First-principles data

According to time-dependent r2SCAN, Zr2CuAl5 [Pbam] has a main peak position of the TDDFT energy-loss function of 16.6 eV. At the HSE06, on the structure from r2SCAN, of the electrons alone, at long wavelengths level, Sr3Fe2O5 [Immm] shows a birefringence δ of 0.238 and a RI of 2.104. According to r²SCAN, CaRuO3 [Pnma] has a B_0 of 194 GPa. At the r²SCAN level, Ag2TiTe3 [C2/m] shows a lattice contribution to the thermal conductivity along a at 300 K (Boltzmann transport, r2SCAN functional) of 0.79 W/m-K, a BTE-calculated b-direction phonon thermal conductivity κ_ph at 300 K in r2SCAN of 0.94 W/m-K, a r2SCAN BTE lattice thermal conductivity along c at 300 K of 0.71 W/m-K, a mean free path above which phonons carry half of the heat at 300 K (Boltzmann transport, r²SCAN) of 38.3 nm, a mean κ_lat at 300 K with no phonon–isotope scattering (r2SCAN phonon BTE) of 0.82 W/m-K and a relative weight of four-phonon processes in the scattering of heat-conducting phonons at 300 K (r2SCAN Boltzmann transport) of 17.4 %.